Crystal & Space group & System & Functional & Remark & Result \\
\hline
ScZnGa2 & R-3m & - & PBEsol & - & heat of formation -0.4 eV per atom \\
rhombohedral CoPt$_2$Al$_4$ & R$\bar{3}$m & - & HSE06 & - & calculated electronic band gap 0.0 eV \\
Sn3S5Te & P3m1 & on the lattice of Zr3S5Te & r2SCAN+rVV10 & - & softest optical mode frequency at q = 0 (negative if unstable) 20.27 cm⁻¹ \\
monoclinic Sn$_2$ZrF$_8$ & C2/m & biaxially strained by +1.2% in the (001) plane & rVV10 & - & softest optical mode frequency at q = 0 (negative if unstable) 63.89 cm⁻¹ \\
monoclinic HfSnS$_2$Se$_2$ & Cm & - & r2SCAN+rVV10 & doubtful: the gap is so narrow that the bands may be crossed or inverted & calculated electronic band gap 0.1 eV \\
trigonal LaZrZn$_2$Sb$_2$ & P$\bar{3}$m1 & - & r2SCAN+SOC & - & heat of formation -0.5 eV per atom \\
tetragonal VTa$_2$ & I4/mmm & - & HSE06 & - & heat of formation 0.0 eV per atom \\
tetragonal In$_3$BN$_2$P$_2$ & P$\bar{4}$m2 & - & OFR2 & - & V/N 17 Å3/atom \\